DFT results

| compound | symmetry | case | functional | remark | result |
|---|---|---|---|---|---|
| (110) IrCo4Al5 surface | P4/mmm, No. 123 | 8.1 Å film | DFT-LDA | doubtful | D(E) averaged from about 0.2 eV below to about 0.2 eV above E_F 0.696 states/eV per atom |
| (11-20) InAu2Sb surface | R-3m, No. 166 | 6.3 Å film | HISS | doubtful: the cell's symmetry or starting geometry may have kept it from a lower structure | D(E) averaged from about 0.2 eV below to about 0.2 eV above E_F 0.517 states/eV per atom |
| (100) Sr3Cu2Ga7 surface | C2/m, No. 12 | 4.6 Å film | r2SCAN meta-GGA | doubtful | D(E) averaged from about 0.2 eV below to about 0.2 eV above E_F 0.514 states/eV per atom |
| (110) MgLa2Al surface | Fm-3m, No. 225 | 13.5 Å film | r2SCAN meta-GGA | - | D(E) averaged from about 0.2 eV below to about 0.2 eV above E_F 0.913 states/eV per atom |
| (010) Y2PdAuAl4 surface | Amm2, No. 38 | 8.7 Å film | r2SCAN meta-GGA | - | D(E) averaged from about 0.2 eV below to about 0.2 eV above E_F 0.473 states/eV per atom |
| Y4AgAl3 | P4/mmm, No. 123 | - | DFT-LDA | - | D(E) averaged from about 0.2 eV below to about 0.2 eV above E_F 0.632 states/eV per atom |
| Y3Rh2In | P4/mmm | (110) surface, 4.8 Å film | DFT-LDA | doubtful | D(E) averaged from about 0.2 eV below to about 0.2 eV above E_F 0.701 states/eV per atom |
| (010) Y2Rh2In surface | Immm, No. 71 | 5.8 Å film | WC | - | D(E) averaged from about 0.2 eV below to about 0.2 eV above E_F 0.737 states/eV per atom |
| (100) CaZn3Ge2 surface | C2/m, No. 12 | 7.2 Å film | HSE12s | - | D(E) averaged from about 0.2 eV below to about 0.2 eV above E_F 0.217 states/eV per atom |
| Ba5Sr4Mg | P4/mmm | - | BEEF-vdW | - | D(E) averaged from about 0.2 eV below to about 0.2 eV above E_F 1.475 states/eV per atom |
| (101) NaPoSe2 surface | I41/amd, No. 141 | 5.3 Å film | DFT (PBEsol) | - | D(E) averaged from about 0.2 eV below to about 0.2 eV above E_F 0.430 states/eV per atom |
| (110) IrNiCu2 surface | P4mm, No. 99 | 3.7 Å film | HSE06 hybrid DFT | - | D(E) averaged from about 0.2 eV below to about 0.2 eV above E_F 0.398 states/eV per atom; spin polarisation near the Fermi level -31.23 %; maximum spin magnetic moment on a single atom 1.121 μ_B |
| (110) CaMgAuIn surface | C2/m, No. 12 | 12.4 Å film | HSE12s+SOC | - | D(E) averaged from about 0.2 eV below to about 0.2 eV above E_F 0.466 states/eV per atom |
| Sn2Se3 (tin sesquiselenide) | P-3m1, No. 164 | - | r²SCAN+D3(BJ) | - | D(E) averaged from about 0.2 eV below to about 0.2 eV above E_F 0.346 states/eV per atom |
| MnFe2Ge | F-43m | (110) surface, 4.0 Å film | DFT (PBEsol) | - | D(E) averaged from about 0.2 eV below to about 0.2 eV above E_F 0.825 states/eV per atom; spin polarisation near the Fermi level -24.58 %; maximum spin magnetic moment on a single atom 2.975 μ_B |
| AgAl7 | R-3m | (11-20) surface, 5.7 Å film | SOGGA | doubtful | D(E) averaged from about 0.2 eV below to about 0.2 eV above E_F 0.462 states/eV per atom |